Calculated properties

formula  space group  theory  volume per atom [A^3/atom]
Zn4Pd4Ba3  No. 217  MACE-MPA-0 (machine-learned potential)  24.3